DFT results

We ran r²SCAN+U+rVV10 on PbMnCl5 (C2/c) and found that its magnetic moment is 0.00 μB per atom. We ran r²SCAN+U+rVV10 shifted to the HSE06 gap on TlMnInI4 (P21/m) and found that its refractive index at 589 nm (along b) is 2.36, its refractive index at 589 nm (perpendicular to the bc plane) is 2.45 and its refractive index at 589 nm (along c) is 2.53.